First-principles data

LaCu2CmO4 (R-3m, rhombohedral), temperature: 300, grain: 50 | HSE06 (remark: without scattering by spins) | lattice thermal conductivity in its best direction at 300 K by the Boltzmann equation in HSE06 13.61 W/(m K) | mean lattice thermal conductivity with one isotope of each element at 300 K by the Boltzmann equation in HSE06 10.67 W/(m K) | lattice thermal conductivity along a at 300 K by the Boltzmann equation in HSE06 9.17 W/(m K) | lattice thermal conductivity along b at 300 K by the Boltzmann equation in HSE06 9.17 W/(m K) | lattice thermal conductivity along c at 300 K by the Boltzmann equation in HSE06 13.61 W/(m K)
CuAu-type copper indium ditelluride, temperature: 300 | HSE06 | lattice thermal conductivity in its best direction at 300 K by the Boltzmann equation in HSE06 8.11 W/(m K) | mean lattice thermal conductivity with one isotope of each element at 300 K by the Boltzmann equation in HSE06 7.66 W/(m K) | share of the heat-carrying phonons' scattering that is by four-phonon collisions in HSE06 at 300 K 18 % | free path beyond which half of the heat is carried at 300 K by the Boltzmann equation in HSE06 89.4 nm | lattice thermal conductivity along a at 300 K by the Boltzmann equation in HSE06 8.11 W/(m K) | lattice thermal conductivity along b at 300 K by the Boltzmann equation in HSE06 8.11 W/(m K); vs measured: CuInTe2 (chalcopyrite, I-42d): thermal conductivity = 4.9 W/(m K) (300 K)
B3 beryllium telluride, temperature: 300 | HSE06 | lattice thermal conductivity in its best direction at 300 K by the Boltzmann equation in HSE06 87.28 W/(m K) | mean lattice thermal conductivity with one isotope of each element at 300 K by the Boltzmann equation in HSE06 190.38 W/(m K) | share of the heat-carrying phonons' scattering that is by four-phonon collisions at 300 K by the Boltzmann equation in HSE06 10.3 % | free path beyond which half of the heat is carried at 300 K by the Boltzmann equation in HSE06 186.4 nm | lattice thermal conductivity along a at 300 K by the Boltzmann equation in HSE06 87.28 W/(m K) | lattice thermal conductivity along b at 300 K by the Boltzmann equation in HSE06 87.28 W/(m K)
potassium cobalt manganese oxide KCoMn2O6 (P-31m, trigonal), temperature: 300 | HSE06 (remark: without scattering by spins) | lattice thermal conductivity in its best direction at 300 K by the Boltzmann equation in HSE06 37.83 W/(m K) | mean lattice thermal conductivity with one isotope of each element at 300 K by the Boltzmann equation in HSE06 25.97 W/(m K) | lattice thermal conductivity along a at 300 K by the Boltzmann equation in HSE06 37.83 W/(m K) | lattice thermal conductivity along b at 300 K by the Boltzmann equation in HSE06 37.83 W/(m K) | lattice thermal conductivity along c at 300 K by the Boltzmann equation in HSE06 1.99 W/(m K)
huanzalaite (magnesium wolframate) | HSE06 | lattice thermal conductivity in its best direction at 300 K by the Boltzmann equation in HSE06 9.00 W/(m K)
NaCuO2 (Cmcm), temperature: 300 | HSE06 | lattice thermal conductivity in its best direction at 300 K by the Boltzmann equation in HSE06 15.48 W/(m K) | mean lattice thermal conductivity with one isotope of each element at 300 K by the Boltzmann equation in HSE06 7.40 W/(m K) | share of the heat-carrying phonons' scattering that is by four-phonon collisions at 300 K by the Boltzmann equation in HSE06 17.1 % | free path beyond which half of the heat is carried at 300 K by the Boltzmann equation in HSE06 6.8 nm | lattice thermal conductivity along a at 300 K by the Boltzmann equation in HSE06 2.70 W/(m K) | lattice thermal conductivity along b at 300 K by the Boltzmann equation in HSE06 3.79 W/(m K)
BaIn4Se7 (Pmn21), temperature: 300 | HSE06 | lattice thermal conductivity in its best direction at 300 K by the Boltzmann equation in HSE06 0.75 W/(m K) | mean lattice thermal conductivity with one isotope of each element at 300 K by the Boltzmann equation in HSE06 0.56 W/(m K) | share of the heat-carrying phonons' scattering that is by four-phonon collisions at 300 K by the Boltzmann equation in HSE06 17.9 % | free path beyond which half of the heat is carried at 300 K by the Boltzmann equation in HSE06 17.7 nm | lattice thermal conductivity along a at 300 K by the Boltzmann equation in HSE06 0.39 W/(m K) | lattice thermal conductivity along b at 300 K by the Boltzmann equation in HSE06 0.75 W/(m K)
Zn3HfTaN5 (P21), temperature: 300 | HSE06 | lattice thermal conductivity in its best direction at 300 K by the Boltzmann equation in HSE06 17.51 W/(m K) | mean lattice thermal conductivity with one isotope of each element at 300 K by the Boltzmann equation in HSE06 17.11 W/(m K) | share of the heat-carrying phonons' scattering that is by four-phonon collisions at 300 K by the Boltzmann equation in HSE06 4.9 % | free path beyond which half of the heat is carried at 300 K by the Boltzmann equation in HSE06 124.4 nm | lattice thermal conductivity along a at 300 K by the Boltzmann equation in HSE06 17.49 W/(m K) | lattice thermal conductivity along b at 300 K by the Boltzmann equation in HSE06 17.21 W/(m K)